Computed values

At the r2SCAN+rVV10 level, KBi2 (Cmcm) shows a theoretical band gap of 0.00 eV. In experiments on KBi2 (Fd-3m), the band gap is 0 eV (a metal, no gap).

At the DFT-HSE06 level, MoHg7As6P7 (R3) shows a theoretical band gap of 0.37 eV.

According to r2SCAN+U+rVV10, CuNiTeSe3O10 (P1) has a bulk modulus of 37 GPa.

According to DFT-PBEsol, the (2-1-12) surface of Ta6CN2 (P312) has a work function of 3.75 eV.

According to r2SCAN+rVV10, delta-Sb2Te has a volume of 31.8 Å³/atom.

According to DFT-r2SCAN, trititanium pentaoxide (C2/m) has a theoretical band gap of 0.00 eV.

At the the study of a defect (r2SCAN+rVV10, against HSE06's band edges, with one trapped carrier's self-interaction removed) level, tellurium replacing iodine in Sn3I4Br2 (Fdd2) shows a defect's formation energy in mid-gap, under the growth that favours it of -0.08 eV.

At the DFT-r2SCAN level, a (010) slab of Sr2CaAs4 (Fdd2) (remark: on (010), N next to Ca and Sr, H to As) shows an energy of NH3's fragments side by side in r2SCAN of -0.48 eV.

According to r2SCAN+rVV10, a (11-23) slab of RbBa2Ca2H9 (R-3m) has a surface energy of 0.47 J/m2.

According to r2SCAN+rVV10, CoGaS3 (P321) has a barrier to sliding of 0.18 meV/Å² and a barrier to sliding, at the harder gap if there are two of 0.48 meV/Å².

According to r2SCAN+rVV10, a (001) slab of divanadium pentoxide (C2/m) has a semilocal ionisation energy of 9.50 eV and a semilocal electron affinity of 7.17 eV. Experiment gives V2O5 (Pmmn) an electron affinity of 6.46 eV.

At the DD-r2SCANH with spin-orbit coupling level, Ba3Ge2Si2Te (I-42m) shows an excess of the least direct gap over the band gap by DD-r2SCANH of 0.00 eV.

According to DFT-r2SCAN, Ba2Zn(BO3)2 (C2/m) has a net moment of 0.00 μB/atom.

At the DFT (LDA) level, a (001) slab of Zr3Te2 (I4/mmm) shows a surface energy of 0.16 J/m2.

At the DFT-r2SCAN level, a (11-20) slab of Zr4CuAl7 (P-3m1) shows a work function of 4.24 eV.

At the DFT-r2SCAN level, MnNiAl2 (I4/mmm) shows a density of 5.47 g/cm³, an energy above competing phases of 82 meV/atom, a cohesive energy of 4.18 eV/atom and a states at Fermi level of 0.56 per eV per atom.

At the r2SCAN+rVV10 level, Ir7As5Te2Se9 (P1) shows a net moment of 0.00 μB/atom.

According to r2SCAN+rVV10, a (112) slab of arsenic monosulfide (C2/c) has a surface energy of 0.18 J/m2.

According to DFT-r2SCAN, Y6N7 (P4/mmm) has a volume of 14.2 Å³/atom.

At the r2SCAN+U level, Fe3BO6 (Pnma) shows a largest atomic moment of 3.89 μB, a magnetisation of 0.00 T and a lead of parallel spins over the best other order of -199 meV per magnetic atom.

At the r2SCAN+rVV10 level, GdSnI8O23Cl (P1) shows an energy of formation of -0.70 eV/atom.

According to DFT-PBEsol, filled skutterudite ThFe4P12 has a bulk modulus of 181 GPa.

At the DFT-r2SCAN level, Ba8Pd8O23 (P-1) shows an energy above competing phases of 31 meV/atom and a cohesive energy of 4.59 eV/atom.

According to r2SCAN+rVV10, ZrW2N4 (Pnnm) has an energy of formation of -1.13 eV/atom.

According to DFT-r2SCAN, Cu5TeS3 (R3m) has a net moment of 0.00 μB/atom.

According to DFT-r2SCAN, KBa2Bi5O12 (P1) has an energy of formation of -1.62 eV/atom.

According to DFT-r2SCAN, MgZr2N3 (P-3m1) has an energy of formation of -1.71 eV/atom.

According to DFT-r2SCAN, a (11-1) slab of PbIn16Se7S16 (Cm) (remark: perhaps lowered by a distortion) has a surface energy of 0.36 J/m2.

According to DFT-HSE06, B37N35 (P1) has a theoretical band gap of 2.48 eV.

At the DFT-r2SCAN level, Ta4Nb4Ge3C6 (P-6m2) (remark: with spin-orbit coupling) shows an energy above competing phases of 31 meV/atom.

According to DFT-r2SCAN, Cu3InGa7AlAs6S6 (Pmm2) has a binding energy of a hydrogen-like donor of 10.0 meV, an orbital radius of a hydrogen-like donor of 60.1 Å and a static permittivity that screens a point charge of 11.9.

At the DFT-r2SCAN level, LiPrSiO4 (I-4) (remark: 4f moments left out) shows a net moment of 0.00 μB/atom.